First-principles data

According to r²SCAN on r²SCAN+rVV10 geometries, the adsorbed product of the step O-H* + HfCl4 → O-HfCl3* + HCl on hexagonal La2O3(0001) hydroxylated to 10.0 OH groups/nm² (coverage 0.83 × 10¹⁴ cm⁻²) (remark: one of several forms of this termination; the surface is metastable, as it has a lower form; the product may have lower forms) has a ΔE_vac relative to the adsorbate-free surface of 1.76 eV.

At the HSE06 ΔSCF on r²SCAN+rVV10 geometries level, a C atom (bonded to H, N and C; one of 2 alike) of intact adsorbed pyridine on amorphous HfO2 with 6.7 F atoms/nm² (coverage 0.84 × 10¹⁴ cm⁻²) (remark: its lab check passed, but had no case like this; one small patch, and a learned potential made the glass; the surface is metastable, as it has a lower form) shows a binding energy Eb of the carbon 1s level with respect to the vacuum level of the surface without adsorbates (calibrated to one measured line) of 291.71 eV.

At the DFT (r2SCAN) level, cubic indium monophosphide (F-43m) (pulled along [111] under a steady isostatic pressure of 4 GPa, otherwise free to deform, stress and strain zeroed after pressurization) (remark: past the first instability in r2SCAN) shows a volume change at 17.5% tensile strain of 10.4 %, a volume change at 20% tensile strain of 12.7 % and a volume change at 22.5% tensile strain of 15.2 %.

According to DFT-PBEsol, Al0.75Sc0.25N:In (16.7 cat%), layered hexagonal structure with the layers fixed flat (stress-free, Al28Sc12In8N48 SQS supercell, one configuration) (remark: not checked against measurements) has an a of 3.470 angstrom and a c-axis lattice constant of 4.391 angstrom.

At the HSE06//r²SCAN+rVV10 level, Si(110) bearing one H per top Si atom, following adsorption of 3.2 H per nm² (surface area of 1.25 nm² per cell) (remark: a rebuilt layer, which a real surface needn't reach; r2SCAN+rVV10 missed its lab check on level shifts) shows an E_VBM − E_vac for the upper half of the slab of -5.13 eV and a LUMO level of the upper half of the slab relative to vacuum of -3.43 eV.

According to RPBE ΔSCF on r²SCAN+rVV10 geometries, an F atom (bonded to 3 Cu of the surface; one of 3 alike) of reacted BrF3 (split into Br (on Cu) and 3 × F (on Cu)) on bare (111)-oriented copper surface (coverage 1.14 × 10¹⁴ cm⁻²) (remark: its lab check passed, but had no case like this; other products may be lower) has a BE(F 1s) relative to the Fermi edge with single-line experimental calibration of 683.07 eV.

At the r²SCAN+rVV10 level, a wurtzite Al0.67Sc0.33N(0001) capacitor with short-circuited Pt(111) electrodes (8 cation planes thick, ordered alloy with zigzag chains of the rarer cation, fcc Pt strained to fit the film, abrupt single-domain model, with 1/3 N added for each outermost cation at its top interface, polarized away from the top interface, planes counted from the interface that the polarization points away from) (remark: not checked against measurements) shows a plane-resolved DOS at E = EF in cation plane no. 7 of 0.010 per eV per cation and a plane-resolved DOS at E = EF in cation plane no. 8 of 0.017 per eV per cation.

At the r²SCAN+rVV10//rev-vdW-DF2 level, CH3CH2CH2_ads on ruthenium (0001) (remark: the same calculation in rev-vdW-DF2 missed its lab check) shows a reaction energy of formation from gaseous CH4 and gaseous H2 of 1.30 eV.

At the r²SCAN ΔSCF level, Cl on O's site in monoclinic ZrO2 (P21/c) (charge -1, on the O site with 3 Zr at 2.05 to 2.16 Å, atom: Cl with 4 Zr at 2.44 to 3.18 Å and 9 O at 2.64 to 3.10 Å, part of the defect) (remark: such values missed their lab check, which had only other elements) shows an initial-state Cl 2p binding-energy shift with respect to the Cl_O defect with charge +1 of -0.39 eV.

At the DFT (r2SCAN) level, the B–H complex (B_Si–H_i) in α-quartz silicon(IV) oxide (charge 0, C1 symmetry, atom: the defect's H, with 1 O as neighbours) shows a highest local vibrational mode (LVM) frequency with only this atom allowed to move of 3610 1/cm, a single-atom vibrational frequency along the axis of intermediate stiffness with all other atoms frozen of 931 1/cm and a lowest principal Einstein frequency of the atom with the rest of the lattice held fixed of 388 1/cm.

At the DFT (r2SCAN) level, beta1-AlCu3 (remark: not checked against measurements; the lattice has imaginary phonons at 295 K in one or more functionals) shows a spin-summed Fermi surface area of 42.6 Å⁻², an average Fermi velocity of 12.5 ×10⁵ m/s and a DOS at EF of 0.256 states/(eV atom).

At the DFT-PBEsol level, polar orthorhombic HfO2 (S.G. 29, Pca21), 3.12% O site vacancies, uncompensated ((111) film at -2% biaxial strain, Hf32O62 cell, uniform polarization reversal with oxygen crossing the cation planes, through Pbcm) (remark: not checked against measurements) shows an energy barrier to polarisation reversal, ΔEb of 132.3 meV per formula unit, an energy of the switched state relative to the initial state, with the dopant sites unchanged of 0.0 meV per formula unit and a spontaneous polarization Ps (half the switched charge along c) of 64.5 μC cm⁻².

At the RPBE + defect scattering theory level, Ti in an interstitial position (Ti_i) in cubic cobalt disilicide (Fm-3m) (remark: not checked against measurements) shows a residual resistivity increase per at.% of defects, dilute limit of 5.86 μΩ cm per at.%.

At the DFT-PBEsol level, polar orthorhombic HfO2 (space group Pca2_1) with 3.12% of the cations replaced by Lu and 3.12% by Ta (stress-free, single Hf30LuTaO64 special quasirandom structure, collective polarization reversal through the nonpolar tetragonal intermediate) (remark: not checked against measurements) shows an energy barrier to polarisation reversal, ΔEb of 76.3 meV per formula unit, an energy of the switched state relative to the initial state, with the dopant sites unchanged of -1.0 meV per formula unit and a spontaneous polarization Ps (half the switched charge along c) of 54.3 μC cm⁻².

According to ωB97X-D3(BJ), gaseous ZrF4(OMe2) (name: (dimethyl ether)tetrafluorozirconium) has a ZPVE of 2.474 eV.

At the DFT (r2SCAN) level, an O atom (bonded to 1 Ga and 3 Zn; 3.07 Å from the defect) at interstitial H (charge -1; as H on metal; nearest metals Zn at 1.6 Å, Zn at 1.8 Å, Zn at 2.6 Å, Ga at 2.9 Å and Zn at 3.2 Å) in amorphous Ga-Zn oxide (Ga:Zn = 1:5) (remark: not checked against measurements; a learned potential made the glass; usually not the lowest form at this charge; without the cell's charged background, about 0.2 eV higher per unit of positive charge; with the core hole its sign may differ) shows an O 1s binding energy shift in the initial-state approximation, relative to the O mean in the pristine film of 0.22 eV and an initial-state O 1s core-level binding energy shift relative to the same atom in the defect-free structure of -0.21 eV.

According to ωB97M-V//ωB97X-D3(BJ), the gas-phase ion-pair formation e⁻ + GaCl(NMe2) → Ga(NMe2)⁺ + Cl⁻ + e⁻ (remark: not checked against measurements) has a thermodynamic energy threshold E_thr at 0 K of 6.20 eV.

According to LAK on r²SCAN geometries, a Zn atom (bonded to 4 O; 3.49 Å from the defect) at an O vacancy (charge 0; the missing O was bonded to 1 Ga and 2 Zn; nearest metals Ga at 1.5 Å, Zn at 1.6 Å, Zn at 2.0 Å, Zn at 3.5 Å and Zn at 3.6 Å) in amorphous indium gallium zinc oxide with an atomic ratio of In:Ga:Zn = 1:1:2 (remark: such values missed their lab check; a learned potential made the glass; the sign means little, as η is near 1) has a ⁶⁷Zn quadrupole coupling C_Q (eQV_zz/h) of 23.6 MHz.

According to RPBE, cubic boron monoarsenide (F-43m) (fully relaxed (111)[-1-12] shear deformation) has a shear stress based on instantaneous area at a shear strain γ of 1.4% of 1.58 GPa, a shear stress based on instantaneous area at a shear strain γ of 3.5% of 4.03 GPa, a shear stress based on instantaneous area at a shear strain γ of 7% of 8.28 GPa, a shear stress based on instantaneous area at a shear strain γ of 10.5% of 12.7 GPa, a shear stress based on instantaneous area at a shear strain γ of 14% of 17.0 GPa and a shear stress based on instantaneous area at a shear strain γ of 17.5% of 21.1 GPa.

At the PBEsol ΔSCF on HSE06 geometries level, an O atom (bonded to 3 Al at 1.80 to 1.98 Å; 4.7 Å from the defect's centre; 1.2 Å into the amorphous Al2O3 from the interface) at an O vacancy (charge +2; 2.0 Å into the amorphous Al2O3 from the interface) in a stack of amorphous InGaZnO4 capped with amorphous Al2O3 (remark: atoms' shifts narrowly missed their lab check; one small model of the interface; includes a wider rearrangement of the stack; the band offset between the layers probably has the wrong sign; not converged with the cell's size) shows an EB − ⟨EB⟩ for O 1s (average taken inside the amorphous InGaZnO4 without the defect) of 1.17 eV and an O 1s binding energy shift due to initial-state effects, relative to the line averaged over the interior of the amorphous InGaZnO4 before the defect is introduced of 0.00 eV.

At the DD-r²SCAN level, Li on Zn's site next to a vacancy of In in InGaZnO4 (P2/m) (with its cations ordered, on the In site with 6 O neighbours at a mean 2.19 Å, net spin 3 μB at charge +1 and 2 μB at charge 0) (remark: the same atoms are lower as another defect; such values missed their lab check) shows an effective vibrational energy ħΩ of the charge +1 state along the +1/0 configuration coordinate of 28 meV, an E(q = 0, Req of q = +1) − E(q = 0, Req of q = 0) of 1.43 eV, a Huang–Rhys factor S for relaxation in charge state 0 from the geometry of charge state +1 of 40, an effective vibrational energy ħΩ of the charge 0 state along the +1/0 configuration coordinate of 32 meV and a PL band width W(0 K) for electron capture by the +1 state of 0.55 eV.

At the binary-encounter-Bethe (BEB) theory on Hartree-Fock orbitals with an ωB97M-V threshold level, gaseous RhOBr (name: bromooxorhodium) (remark: not checked against measurements; its ionization threshold is unsure; Hartree-Fock's electronic state may differ from DFT's) shows a total electron-impact ionization cross section Q_ion(10 eV) of 0.0182 Å², a total electron-impact ionization cross section Q_ion(12 eV) of 0.565 Å², a total electron-impact ionization cross section Q_ion(15 eV) of 1.81 Å², a total electron-impact ionization cross section Q_ion(20 eV) of 4.02 Å², a total electron-impact ionization cross section Q_ion(30 eV) of 6.94 Å² and a total electron-impact ionization cross section Q_ion(50 eV) of 9.30 Å².

According to optB88-vdW//r²SCAN+rVV10, MoO2Cl2 adsorbed on a full inhibitor layer of iodoethane (bound by EtI + H* → C2H5* + HI; 4.5 per nm²) on a-Al2O3 slab with 7.2 surface OH per nm² (A = 1.11 nm² per cell) (remark: not checked against measurements; one patch of a glass that a learned potential made; the slab has a lower form) has a molecular adsorption energy (negative if bound) of -1.04 eV.

According to optB88-vdW//rev-vdW-DF2, adsorbed SiClF on Ni/Si-terminated NiSi(111) (remark: the same calculation in rev-vdW-DF2 missed its lab check; some starts fell apart, so it may be short-lived) has an E_f (vs. HF(g), SiH4(g), HCl(g), H2(g)) of -2.95 eV.